Simulation summary

TaCo2B4 (space group Immm) | SevenNet-0 (machine-learned potential) | shear modulus (Hill average) 73.50 GPa | Young's modulus (Hill average) 202.2 GPa | Poisson's ratio (Hill average) 0.376 | longitudinal speed of sound in a polycrystal 6.267 km/s | transverse speed of sound in a polycrystal 2.796 km/s | elastic Debye temperature 457.9 K
FePtPdMn (space group I-4m2) | GGA-PBEsol | lattice constant a 3.866 Å | lattice constant c 7.256 Å | density 12.62 g/cm³ | mean distance to the nearest neighbour 2.651 Å
BiS (space group P-3m1) | MACE-MPA-0 (machine-learned potential) (remark: doubtful: it includes the strain energy of another functional's geometry) | energy of formation -0.29 eV/atom
TaCo5 (space group Cmmm), spins alternating (100) planes | GGA-PBEsol | volume 11.0 Å³/atom
Y2TaNbN4O2 (space group Pm) | HLE16 | hole mass (harmonic mean over directions) 1.059 m_e
Ce2CuAuO2S2 (space group P21/m) | SevenNet-l3i5 (machine-learned potential) | lowest optical phonon at the zone centre (negative if imaginary) -56.50 cm⁻¹
ZrPt5Co2 (space group I4/mmm) | r²SCAN | volume 14.9 Å³/atom
LaOs4As12 (space group Im-3), at p = 9 GPa | r²SCAN | lattice constant a 8.424 Å | density 9.992 g/cm³ | mean distance to the nearest neighbour 2.470 Å | shortest distance from La to its first shell of neighbours 3.207 Å | longest distance from La to its first shell of neighbours 3.207 Å | change in volume -5.287 %; vs expt.: LaOs4As12 (filled skutterudite, Im-3) at ambient pressure: a = 8.544 Å
Ba3SrFe2S9 (space group P3m1) | GGA-PBEsol (remark: not the ground state) | density 4.251 g/cm³ | mean distance to the nearest neighbour 2.466 Å | lattice constant a 6.511 Å | lattice constant c 9.576 Å | mean distance from the S site to its first shell of neighbours 2.298 Å
MgAg2ZrSe4 (space group I-4), +2.4% (001) biaxial strain | HSE06 | volume 28.0 Å³/atom
SrCaSnPbTe4 (space group P2/m) | GGA-PBEsol | volume 33.3 Å³/atom
CdGeO3 (space group R-3c), constrained to the ZnGeO3 lattice | r²SCAN | hole mass (harmonic mean over directions) 1.642 m_e